Calculated properties

Task: estimate the PET-OMat-S (machine-learned potential) result for HfNiSi (F-43m) (at 4 GPa).
Answer: lowest zone-centre optic mode frequency (negative when imaginary) 250.0 1/cm, mean κ$_{lat}$ (T = 300 K) 38.57 W/(m K) and average lattice thermal conductivity of the isotopically pure crystal at 300 K 39.31 W/(m K)